mBEEF predicts that trigonal Sn4Pb2STe5 in P3m1 (+3% [11-20] uniaxial strain) has a cell volume per atom of 32.4 Å3/atom. r2SCAN gives orthorhombic Fe5Pd6Ge in Immm a cell volume per atom of 13.9 Å3/atom. r2SCAN+D4 gives La3Mg4Lu in P4/mmm a cell volume per atom of 29.6 Å3/atom. rMS-RPBEl gives cubic V7Ru in Im-3m a cell volume per atom of 13.3 Å3/atom.